Task: estimate the r2SCAN meta-GGA result for tetragonal LaNbMoAl4 (space group No. 119).
Answer: density ρ 5.51 g cm⁻³, decomposition energy (negative if stable) 85 meV/atom, E_coh per atom 4.70 eV/atom and density of states at the Fermi level 0.32 per eV per atom